Simulation summary

formula; system; theory; remark; isotropic ¹⁷⁷Hf hyperfine coupling a [MHz]; axial ¹⁷⁷Hf hyperfine coupling b (A∥ = a + 2b) [MHz]
baddeleyite-type HfO2; Sr–Ti complex (Sr_Hf–Ti_Hf), charge -1, spin 1/2, about C1 symmetry, nucleus: Hf with 7 O at 2.04 to 2.21 Å, 2.16 Å from the atom with the most spin; DD-PBE0 on HSE06 geometries; "this charge is never the stable one; the isotropic part lacks core polarization"; -10.7; -0.56